Calculated properties

Crystal & Symmetry & System & Theory & Remark & E$_{surf}$ [J/m^2] & experiment \\
\hline
molybdenum silicide MoSi & #198 & (001) surface, 7.3 Å film & LDA & doubtful: it includes the strain energy of another functional's geometry & 2.62 & - \\
FeTeS & P21/c & (010) surface, 11.8 Å film & MACE-MPA-0 (machine-learned potential) & - & 0.23 & - \\
cobalt nickel silicide CoNiSi$_{4}$ & #129 & (100) surface, 7.5 Å film & LDA & doubtful: it includes the strain energy of another functional's geometry & 1.88 & - \\
aluminum oxide Al$_{2}$O$_{3}$ & #160 & (11-20) surface, 9.1 Å film & MACE-MPA-0 (machine-learned potential) & - & 1.38 & Al2O3 (phase not stated): mean surface energy = 0.905 J/m² (face) \\
δ′-Ti$_{2}$N (001) surface & - & 8.8 Å film & r2SCAN & - & 2.05 & - \\
zinc-blende GaP (110) surface & #216 & 11.7 Å film & WC & doubtful: it includes the strain energy of another functional's geometry & 0.91 & surface energy = 0.94 J/m² ((110) face, fracture energy, fracture experiments) \\
hafnium tungsten vanadium carbide HfWVC$_{3}$ & #156 & (11-20) surface, 7.8 Å film & PET-OMAD-S (machine-learned potential) & - & 3.14 & - \\
Hf4PtCd & C2/m & (100) surface, 5.6 Å film & PET-OMat-S (machine-learned potential) & - & 2.20 & - \\
tantalum niobium carbide TaNb$_{2}$C$_{3}$ & #164 & (10-10) surface, 5.5 Å film & PET-MAD-S 1.6 (machine-learned potential) & - & 3.47 & - \\
rock-salt ScSb (001) surface & - & 11.8 Å film & PET-MAD-S 1.6 (machine-learned potential) & - & 0.58 & - \\
Fe-Pd compound FePd & #194 & (10-10) surface, 6.9 Å film & MACE-MPA-0 (machine-learned potential) & - & 1.45 & - \\
trigonal Te (10-11) surface & - & 15.8 Å film & PBEsol & doubtful: the cells may differ in a second way, such as a distortion that only some of them made, so their differences needn't come from the stated change & 0.34 & - \\